DFT results

r²SCAN0 predicts that Ca7Mg24InO32 (Fmmm) has an enthalpy of formation of -2.87 eV atom⁻¹.
r²SCAN gives Sc6Cu2Ga (Immm, orthorhombic) a shear modulus of 36 GPa and a Young modulus of 92 GPa.